First-principles data

sodium nickel molybdenum oxide (Na$_{2}$Ni$_{2}$Mo$_{3}$O$_{12}$) [C2/c] by r²SCAN+U → volume per atom 14.2 Å3/atom
barium scandium tin oxide (Ba$_{2}$Sc$_{3}$Sn$_{2}$O$_{2}$) [I4/mmm] by r2SCAN → volume per atom 23.7 Å3/atom
PdCu$_{27}$YSr$_{13}$O$_{28}$ [P1] by B3LYP → volume per atom 15.8 Å3/atom
gallium aluminum telluride (GaAlTe$_{2}$) [P-6m2] by optB86b-vdW → volume per atom 30.9 Å3/atom
GaBeHgCuTe$_{4}$ [I-4] by r2SCAN → volume per atom 27.9 Å3/atom
Sc$_{2}$Lu$_{5}$Gd$_{3}$H$_{10}$O$_{10}$ [P-4m2] by HSE06 → volume per atom 11.5 Å3/atom
Al$_{4}$Sb$_{2}$Te$_{2}$Se [Cc] by r²SCAN+rVV10 → volume per atom 29.8 Å3/atom
calcium lutetium germanide (Ca$_{5}$LuGe$_{3}$) [Imm2] by PBEsol → volume per atom 28.7 Å3/atom
Sr7Cd4As4Te5 [R-3m] by r²SCAN+rVV10 → volume per atom 31.0 Å3/atom
aluminum telluride (Al$_{2}$Te$_{5}$) [C2/c] by r²SCAN+rVV10 → volume per atom 34.1 Å3/atom
La$_{7}$Ca$_{16}$Sb$_{8}$AsO$_{48}$ [P1] by r²SCANh → volume per atom 13.9 Å3/atom
Y2Si3 [Immm] by r²SCAN+rVV10 → volume per atom 21.5 Å3/atom